{"compound": "BaLaIn4", "space_group": "F-43m, No. 216", "method": "r2SCAN", "wavelength of the dip in reflectivity [nm]": 610, "reflectivity at the dip wavelength [%]": 52}
{"compound": "HgPtCl5", "space_group": "C2/c", "method": "r²SCAN+rVV10", "wavelength of the dip in reflectivity [nm]": 640, "reflectivity at the dip wavelength [%]": 14}
{"compound": "LaY2Pt4", "space_group": "Immm, No. 71", "method": "r2SCAN", "wavelength of the dip in reflectivity [nm]": 690, "reflectivity at the dip wavelength [%]": 40}
{"compound": "MgHf2Ru5B2", "space_group": "P4/mbm", "method": "r2SCAN", "wavelength of the dip in reflectivity [nm]": 580, "reflectivity at the dip wavelength [%]": 44}
{"compound": "Ti2Co", "space_group": "Cmcm", "method": "r2SCAN", "wavelength of the dip in reflectivity [nm]": 520, "reflectivity at the dip wavelength [%]": 53}
{"compound": "Ti3Si", "space_group": "I4/mmm, No. 139", "method": "r2SCAN", "wavelength of the dip in reflectivity [nm]": 600, "reflectivity at the dip wavelength [%]": 52}
{"compound": "CaIrAlSi2", "space_group": "I-4m2, No. 119", "method": "r2SCAN", "wavelength of the dip in reflectivity [nm]": 670, "reflectivity at the dip wavelength [%]": 45}
{"compound": "NiBi", "space_group": "Cmcm, No. 63", "method": "r2SCAN", "wavelength of the dip in reflectivity [nm]": 440, "reflectivity at the dip wavelength [%]": 53}
{"compound": "Hf2Ni2Bi", "space_group": "P4/mbm, No. 127", "method": "r2SCAN", "wavelength of the dip in reflectivity [nm]": 490, "reflectivity at the dip wavelength [%]": 50}
{"compound": "Li2PdSb", "space_group": "F-43m, No. 216", "method": "r2SCAN", "wavelength of the dip in reflectivity [nm]": 540, "reflectivity at the dip wavelength [%]": 5}
{"compound": "Ni6AuZnN2", "space_group": "Fm-3m", "method": "r2SCAN", "wavelength of the dip in reflectivity [nm]": 600, "reflectivity at the dip wavelength [%]": 31}
{"compound": "Pr6Mg23C", "space_group": "Fm-3m, No. 225", "method": "r2SCAN", "wavelength of the dip in reflectivity [nm]": 700, "reflectivity at the dip wavelength [%]": 62}
{"compound": "BiP2O6", "space_group": "Cmcm, No. 63", "method": "r2SCAN", "wavelength of the dip in reflectivity [nm]": 670, "reflectivity at the dip wavelength [%]": 7}
{"compound": "Y3Cu8In", "space_group": "R3m, No. 160", "method": "r2SCAN", "wavelength of the dip in reflectivity [nm]": 540, "reflectivity at the dip wavelength [%]": 54}
{"compound": "YCu2Zn3", "space_group": "P6/mmm, No. 191", "method": "r2SCAN", "wavelength of the dip in reflectivity [nm]": 430, "reflectivity at the dip wavelength [%]": 32}
{"compound": "Cu15Si4-type Li15Ge4", "method": "r2SCAN", "wavelength of the dip in reflectivity [nm]": 420, "reflectivity at the dip wavelength [%]": 38}